First-principles data

We ran r2SCAN+SOC on holes in Ba3SrMg2Si4O14 (Cm) (remark: The holes are so heavy that they may hop rather than move in bands, which the calculation assumes) and found that its highest power factor over relaxation time (900 K) is 12 ×10¹⁰ W/(m K² s).
When holes in stannite-type CuInSe4Zn2 is calculated with HSE06+SOC, the highest power factor over relaxation time (with a coefficient of at least 100 microvolt per K, 300 K) is 7.7 ×10¹⁰ W/(m K² s).
We ran HSE06+SOC on electrons in La2Cu2O2TeSe (P4mm) and found that its highest power factor over relaxation time (300 K) is 11 ×10¹⁰ W/(m K² s), its highest power factor over relaxation time (600 K) is 43 ×10¹⁰ W/(m K² s) and its highest power factor over relaxation time (900 K) is 75 ×10¹⁰ W/(m K² s).
When holes in ordered Hg0.25Cd0.75Te (P-4m2) is calculated with r2SCAN+SOC (remark: The undoped crystal's own electrons and holes change the coefficient by 10 μV/K or more up to 10¹⁸ per cm³ at 600 K and up to 10¹⁹ at 900 K, and the second set's often at heavier doping and lower temperature too. Those values, of which some even have their sign reversed, hang on the gap, and on giving electrons and holes the same relaxation time. r2SCAN usually makes a gap too narrow. HSE06 gives these bands a gap of 0.84 eV), the highest power factor over relaxation time (with a coefficient of at least 100 microvolt per K, 900 K) is 23 ×10¹⁰ W/(m K² s).
We ran HSE06+SOC on electrons in the conduction band of α-O2Pb (Pbcn) and found that its highest power factor over relaxation time (300 K) is 1.3 ×10¹⁰ W/(m K² s), its highest power factor over relaxation time (600 K) is 3.5 ×10¹⁰ W/(m K² s) and its highest power factor over relaxation time (900 K) is 6.0 ×10¹⁰ W/(m K² s).
When holes in W3MoTe2Se6 (P-6m2) is calculated with r2SCAN+SOC (remark: The undoped crystal's own electrons and holes change the coefficient by 10 μV/K or more up to 10¹⁸ per cm³ at 600 K and up to 10¹⁹ at 900 K, and the second set's often at heavier doping and lower temperature too. Those values, of which some even have their sign reversed, hang on the gap, and on giving electrons and holes the same relaxation time. r2SCAN usually makes a gap too narrow. HSE06 gives these bands a gap of 1.08 eV), the highest power factor over relaxation time (300 K) is 10 ×10¹⁰ W/(m K² s), the highest power factor over relaxation time (600 K) is 15 ×10¹⁰ W/(m K² s) and the highest power factor over relaxation time (900 K) is 20 ×10¹⁰ W/(m K² s).
We ran HSE06+SOC on holes in O3SnZn (R-3c) and found that its highest power factor over relaxation time (300 K) is 23 ×10¹⁰ W/(m K² s), its highest power factor over relaxation time (600 K) is 44 ×10¹⁰ W/(m K² s) and its highest power factor over relaxation time (900 K) is 54 ×10¹⁰ W/(m K² s).
When electrons in the conduction band of InSe3Te (P2_1/m) is calculated with r2SCAN+SOC (remark: The undoped crystal's own electrons and holes change the coefficient by 10 μV/K or more up to 10²⁰ per cm³ at 300 K, up to 10²⁰ at 600 K and up to 10²¹ at 900 K, and the second set's often at heavier doping and lower temperature too. Those values, of which some even have their sign reversed, hang on the overlap, and on giving electrons and holes the same relaxation time. r2SCAN can close a real gap. HSE06 gives these bands no gap), the highest power factor over relaxation time (300 K) is 0.25 ×10¹⁰ W/(m K² s).